Calculated properties

According to PBE+D3(BJ), 3R-MoSSe (-2% equibiaxial strain in (0001)) has a harmonic mean of the directional hole effective masses of 0.924 m_e, a strain energy of 12.23 meV per atom and a half-trace of the in-plane stress tensor (compression negative) of -5.327 GPa. According to DFT-LDA, BiSbTe2 [P3m1] (+1.2% uniaxial strain along [1-100]) has a strain energy of 0.664 meV per atom and a stress along the uniaxial loading direction (positive for tension) of 0.538 GPa.